Computed values

Task: estimate the AMSET (on r2SCAN's bands) result for Sm2Si2O7 in P21/c (wavelength: 193, thickness: 2000, diameter: 50, bias: 3, gap: HSE06, bands: semilocal, electron mobility: 19) (remark: with an input set by hand).
Answer: hole mobility in the photodiode 1.5 cm²/Vs

Q: What does a device simulation on DFT inputs give for defect chalcopyrite HgIn2Te4 in I-4 (wavelength: 670, thickness: 2500, diameter: 30, bias: 5, gap: HSE06, bands: semilocal, hole mobility: 15, shift: 0.8) (remark: with an input set by hand)?
A: The hole mobility in the photodiode is 15.0 cm²/Vs.

Task: estimate the a device simulation on DFT inputs result for chalcopyrite silver aluminium diselenide in I$\bar{4}$2d (wavelength: 355, thickness: 2000, diameter: 50, bias: 3, gap: HSE06, bands: semilocal, hole mobility: 310) (remark: with an input set by hand).
Answer: hole mobility in the photodiode 310.0 cm²/Vs

Task: estimate the a device simulation on DFT inputs result for InGeTe$_3$ in R$\bar{3}$ (wavelength: 980, thickness: 1500, diameter: 20, bias: 2, gap: HSE06, bands: hse06, hole mobility: 45) (remark: with an input set by hand).
Answer: hole mobility in the photodiode 45.0 cm²/Vs

Task: estimate the a device simulation on DFT inputs result for beta-germanium disulphide (wavelength: 355, thickness: 2000, diameter: 50, bias: 3, gap: HSE06, bands: semilocal, hole mobility: 10.5) (remark: with an input set by hand).
Answer: hole mobility in the photodiode 10.5 cm²/Vs

Task: estimate the AMSET (on r2SCAN's bands) result for orthorhombic zinc silicon nitride in Pna2$_1$ (wavelength: 248, thickness: 2000, diameter: 80, bias: 5, gap: HSE06, bands: semilocal, electron mobility: 10000) (remark: with an input set by hand).
Answer: hole mobility in the photodiode 40.2 cm²/Vs

Task: estimate the a device simulation on DFT inputs result for Bi$_2$GeO$_5$ in Cmc2$_1$ (wavelength: 193, thickness: 2000, diameter: 50, bias: 3, gap: HSE06, bands: semilocal, hole mobility: 15) (remark: with an input set by hand).
Answer: hole mobility in the photodiode 15.0 cm²/Vs

Q: What does AMSET (on r2SCAN's bands) give for orthorhombic zinc germanium dinitride (wavelength: 355, thickness: 2000, diameter: 50, bias: 3, gap: HSE06, bands: semilocal, electron mobility: 390) (remark: with an input set by hand)?
A: The hole mobility in the photodiode is 50.6 cm²/Vs.

Task: estimate the a device simulation on DFT inputs result for KSb$_2$Se$_4$ in P$\bar{1}$ (wavelength: 780, thickness: 2500, diameter: 30, bias: 5, gap: HSE06, bands: semilocal, hole mobility: 5, permittivity: 16) (remark: with an input set by hand).
Answer: hole mobility in the photodiode 5.0 cm²/Vs

Task: estimate the a device simulation on DFT inputs result for alpha-diboron trioxide in P3$_1$21 (wavelength: 248, thickness: 2000, diameter: 50, bias: 3, gap: HSE06, bands: semilocal, hole mobility: 0.31) (remark: with an input set by hand).
Answer: hole mobility in the photodiode 0.3 cm²/Vs